## Ti6Co5Cu (space group Immm)
r²SCAN results
largest atomic magnetic moment: 1.45 μ_B
volume magnetization μ$_{0M}$: 0.25 T
magnitude of the spin polarization at the Fermi level: 39 %
min(E$_{non}$-FM) − E$_{FM}$: 35 meV per magnetic atom

## Cd$_{15}$Hg$_{16}$O$_{16}$PdSe$_{16}$ (space group P1, #1)
r²SCAN results
remark: the magnetic order is undecided
largest atomic magnetic moment: 1.01 μ_B
volume magnetization μ$_{0M}$: 0.02 T
min(E$_{non}$-FM) − E$_{FM}$: 0.0 meV per magnetic atom

## Ce$_3$Co$_2$Si$_4$ (space group C2/m, #12)
r²SCAN results
largest atomic magnetic moment: 0.83 μ_B
volume magnetization μ$_{0M}$: 0.03 T
magnitude of the spin polarization at the Fermi level: 7 %

## FeO$_5$Ti$_2$ (space group C2/c, #15)
r²SCAN results
largest atomic magnetic moment: 3.50 μ_B
volume magnetization μ$_{0M}$: 0.00 T
min(E$_{non}$-FM) − E$_{FM}$: -25 meV per magnetic atom

## olivine MnO$_4$P
r²SCAN+U results
largest atomic magnetic moment: 3.30 μ_B
volume magnetization μ$_{0M}$: 0.00 T
min(E$_{non}$-FM) − E$_{FM}$: -10 meV per magnetic atom

## Ti7RuSi8O28 (space group P1)
r²SCAN+U results
remark: the magnetic order is undecided
largest atomic magnetic moment: 0.72 μ_B
volume magnetization μ$_{0M}$: 0.00 T
min(E$_{non}$-FM) − E$_{FM}$: -4 meV per magnetic atom

## CoO$_{32}$Se$_8$Te$_7$ (space group P1, #1)
r²SCAN results
largest atomic magnetic moment: 2.90 μ_B
volume magnetization μ$_{0M}$: 0.00 T
min(E$_{non}$-FM) − E$_{FM}$: -4 meV per magnetic atom

## CuMnZrS4 (space group Imma)
r²SCAN results
largest atomic magnetic moment: 3.87 μ_B
volume magnetization μ$_{0M}$: 0.35 T
magnitude of the spin polarization at the Fermi level: 99 %
min(E$_{non}$-FM) − E$_{FM}$: 7 meV per magnetic atom

## BaNd$_2$NiO$_5$ (space group Immm, #71)
r²SCAN results
remark: 4f moments left out
largest atomic magnetic moment: 1.55 μ_B
volume magnetization μ$_{0M}$: 0.00 T
min(E$_{non}$-FM) − E$_{FM}$: -79 meV per magnetic atom

## Mo$_2$Nb$_3$O$_{12}$ (space group Pbcn, #60)
r²SCAN results
largest atomic magnetic moment: 0.71 μ_B
volume magnetization μ$_{0M}$: 0.12 T
magnitude of the spin polarization at the Fermi level: 100 %
min(E$_{non}$-FM) − E$_{FM}$: 22 meV per magnetic atom

## gamma-tungsten oxide (O$_{49}$W$_{18}$)
r²SCAN+U results
largest atomic magnetic moment: 0.51 μ_B
volume magnetization μ$_{0M}$: 0.00 T
magnitude of the spin polarization at the Fermi level: 0.00 %
min(E$_{non}$-FM) − E$_{FM}$: -9 meV per magnetic atom

## BaBiGdO$_6$Sr (space group P$\bar{1}$, #2)
r²SCAN+rVV10 results
remark: the magnetic order is undecided
largest atomic magnetic moment: 6.83 μ_B
volume magnetization μ$_{0M}$: 0.00 T
min(E$_{non}$-FM) − E$_{FM}$: 0.0 meV per magnetic atom

## Mn2CoAl2B2 (space group Cmmm)
r²SCAN results
largest atomic magnetic moment: 2.33 μ_B
volume magnetization μ$_{0M}$: 0.00 T
magnitude of the spin polarization at the Fermi level: 0.00 %
min(E$_{non}$-FM) − E$_{FM}$: -56 meV per magnetic atom

## Al$_2$Fe$_3$V (space group P$\bar{3}$m1, #164)
r²SCAN results
remark: the magnetic order is undecided
largest atomic magnetic moment: 2.03 μ_B
volume magnetization μ$_{0M}$: 0.00 T
magnitude of the spin polarization at the Fermi level: 0.00 %

## AsGd$_{12}$Nb$_3$O$_{28}$ (space group C2/m, #12)
r²SCAN results
remark: the magnetic order is undecided
largest atomic magnetic moment: 6.87 μ_B
volume magnetization μ$_{0M}$: 0.00 T
min(E$_{non}$-FM) − E$_{FM}$: -3 meV per magnetic atom

## Al$_7$O$_{48}$PtW$_{12}$ (space group P1, #1)
r²SCAN results
remark: the magnetic order is undecided
largest atomic magnetic moment: 0.49 μ_B
volume magnetization μ$_{0M}$: 0.01 T
min(E$_{non}$-FM) − E$_{FM}$: 0.0 meV per magnetic atom